Within r²SCAN, Er<sub>2</sub>Ir<sub>3</sub>Sn<sub>5</sub> (100) [Cmc2<sub>1</sub>, No. 36] is found to have a surface energy of 1.28 J/m². Mn<sub>5</sub>O<sub>8</sub> [C2/m, No. 12] was studied in r2SCAN+U, where its magnetisation equals 0.00 T and its lead of parallel spins over the best other order equals -1 meV per magnetic atom. orthorhombic samarium aluminate was studied in r²SCAN, where its electronic permittivity equals 4.09, its lowest optical vibration at Γ equals 83 cm⁻¹, its highest vibration at Γ, with the longitudinal shift equals 760 cm⁻¹ and its mean frequency of the polar vibrations equals 229 cm⁻¹. Within AMSET without the carriers' screening of phonons (r2SCAN's bands fitted to HSE06's, with spin-orbit coupling), SrGa2As2 [P2/m] (temperature: 300, bands: hse06, carriers: electrons, doping: 18) is found to have a Seebeck coefficient with 10¹⁸ electrons per cm³ at 300 K by AMSET of -241 μV/K, a peak power factor with electrons at 300 K by AMSET of 5.5 μW/(cm K²), a peak power factor with electrons at 300 K by AMSET along the best axis of 11.6 μW/(cm K²), a ratio of the best axis's peak power factor with electrons at 300 K by AMSET to the worst axis's at that doping of 5.5 and a peak figure of merit with electrons at 300 K for an assumed lattice of 0.15. Y3Ga5O12 [Ia-3d] was studied in HSE06, on the structure from r2SCANh, of the electrons alone, at long wavelengths, where its refractive index in HSE06 equals 1.910 and its birefringence in HSE06 equals 0.000. Measurements on it find a refractive index of 1.919 (at 589 nm). Hf4WN4 [I4/m] was studied in r²SCAN, where its density equals 14.35 g/cm³, its energy above competing phases equals 196 meV/atom, its cohesive energy equals 7.35 eV/atom and its states at Fermi level equals 0.14 per eV per atom. Within r2SCAN, quasi-harmonic to first order, Zr<sub>4</sub>GeSi<sub>3</sub> [P2<sub>1</sub>/m, No. 11] is found to have a mean linear thermal expansion at 300 K by r2SCAN of 7.9 10⁻⁶/K, a mean linear thermal expansion from 300 to 1000 K by r2SCAN of 8.58 10⁻⁶/K, a mean Grüneisen parameter at 300 K by r2SCAN of 1.62 and a thermal pressure coefficient at 300 K by r2SCAN of 3.35 MPa/K. Within r2SCAN, with independent particles, Sc<sub>4</sub>SbS<sub>2</sub> [Cmcm, No. 63] is found to have a film's extinction coefficient k at 365 nm of 1.71 and a film's refractive index n at 365 nm of 2.40. Co<sub>3</sub>Al<sub>2</sub>Si [P-3m1, No. 164] was studied in r²SCAN, where its width of the hyperbolic range of photon energy equals 0.00 eV, its chroma C* equals 1, its lightness L* equals 68.8, its redness a* equals 0.00, its yellowness b* equals -1 and its least plasma energy over polarisations equals 5.36 eV. Within r²SCAN, ZnBeSe<sub>2</sub> [P-4m2, No. 115] is found to have a net moment of 0.00 μB per atom. AuSe<sub>2</sub> [P2<sub>1</sub>/c, No. 14] was studied in HSE, where its theoretical least direct gap equals 1.26 eV, its density equals 6.69 g/cm³ and its energy above competing phases equals 119 meV/atom. Within r²SCAN, Mg<sub>2</sub>Ge<sub>3</sub>O<sub>8</sub> [P4<sub>3</sub>32, No. 212] is found to have a net moment of 0.00 μB per atom. Within r²SCAN, EuB<sub>2</sub>S<sub>4</sub> [P2<sub>1</sub>/c, No. 14] is found to have a shear modulus of 29 GPa and a Young's modulus of 72 GPa. Within HSE, K3TbCl6 [#14] (remark: with a line 85% as strong at 135 cm⁻¹) is found to have a frequency of the strongest Raman line in HSE06 of 262 cm⁻¹. Within anisotropic Eliashberg theory in PBEsol, Hf<sub>3</sub>Os [I-42m, No. 121] is found to have a superconducting temperature by anisotropic Eliashberg theory of 7.5 K. Within r²SCAN, rock-salt CaO [Fm-3m] is found to have a density of 3.39 g/cm³, an energy above competing phases of -968 meV/atom and a cohesive energy of 5.68 eV/atom. Experiment gives it a density of 3.35 g/cm³ (theoretical density) and a cohesive energy of 5.55 eV per atom. Within r2SCAN's bands and phonons, by Fröhlich's formula, wurtzite-derived Mg<sub>2</sub>PN<sub>3</sub> is found to have a Fröhlich coupling α of the more strongly coupled carrier, with r2SCAN's phonons of 2.1. CsCuSe<sub>2</sub> [P2<sub>1</sub>/c, No. 14] was studied in HSE, where its theoretical band gap equals 1.43 eV. Er<sub>3</sub>Au<sub>3</sub>Sb<sub>4</sub> [I-43d, No. 220] was studied in r2SCAN, static, by perturbation theory, where its largest static d for like polarisations equals 189.75 pm/V and its powder-averaged static d equals 138.88 pm/V. ZrPd2Cu [I4/mmm] was studied in r2SCAN with the coupling to phonons, where its Sommerfeld coefficient γ in r2SCAN, with any correction for spin-orbit coupling equals 4.38 mJ/(mol K²). The (110) surface of Mg5Pd6Ag4Si16 [F-43m] was studied in r²SCAN, where its surface energy equals 0.84 J/m². Within r²SCAN, TbCo4Ga [#191] is found to have a shear modulus of 55 GPa and a Young's modulus of 146 GPa. Within Boltzmann equation in the hybrid HSE06, SrPd3O6 [Cmmm] (temperature: 300) is found to have a mean lattice thermal conductivity at 300 K by the Boltzmann equation in HSE06 of 46.08 W/(m K), a lattice thermal conductivity in its worst direction at 300 K by the Boltzmann equation in HSE06 of 42.71 W/(m K), a ratio of the best direction's lattice thermal conductivity to the worst's at 300 K by the Boltzmann equation in HSE06 of 1.22, a mean width of the phonons, as a share of their frequency, at 300 K by the Boltzmann equation in HSE06 of 0.46 % and a share of the lattice thermal conductivity that is tunnelling between modes at 300 K by the Boltzmann equation in HSE06 of 0.46 %. Li<sub>3</sub>AgS<sub>2</sub> [Ibam, No. 72] (temperature: 300, mass of: Ag, mass: 27.0) was studied in Boltzmann equation in r2SCAN+rVV10, with Ag's mass set to 27, where its share of the lattice thermal conductivity that is tunnelling between modes at 300 K by the Boltzmann equation in r2SCAN, with one element's mass changed equals 9.46 %, its share of the heat-carrying phonons' scattering that is by four-phonon collisions at 300 K by the Boltzmann equation in r2SCAN, with one element's mass changed equals 17.0 %, its free path beyond which half of the heat is carried at 300 K by the Boltzmann equation in r2SCAN, with one element's mass changed equals 24.9 nm, its lattice thermal conductivity along a at 300 K by the Boltzmann equation in r2SCAN, with one element's mass changed equals 3.94 W/(m K), its lattice thermal conductivity along b at 300 K by the Boltzmann equation in r2SCAN, with one element's mass changed equals 3.71 W/(m K) and its lattice thermal conductivity along c at 300 K by the Boltzmann equation in r2SCAN, with one element's mass changed equals 3.48 W/(m K).